With LDA, we obtain for the (11-20) surface of InGaZnO4 (space group R3m) (5.0 Å film) (remark: doubtful: it includes the strain energy of another functional's geometry) a surface energy γ of 1.55 J/m². Calculations on Zn replacing Al in AgAlLi$_{2}$ (space group F$\bar{4}$3m) (1 in every 8 substituted) with PBEsol yield an average DOS within approximately ±0.4 eV of the Fermi level of 0.331 states/eV per atom. Calculations on TiZr2SiO8 (space group C2/m) with MACE-MPA-0 (machine-learned potential) yield a VRH shear modulus G of 104.6 GPa, a VRH Young's modulus of 269.5 GPa, a highest zone-center phonon frequency of the computed cell of 780.8 cm⁻¹, a ν$_{VRH}$ of 0.288, a longitudinal wave velocity of the polycrystalline aggregate of 8.593 km s⁻¹ and a polycrystalline shear wave velocity of 4.687 km s⁻¹. With PBE, we obtain for a (001)-oriented film of Ag$_{2}$Li (thickness ≈ 14 Å, indexed as {0001} in the underlying hexagonal cell, Cu substituted for the outermost Ag) a WF of 3.47 eV.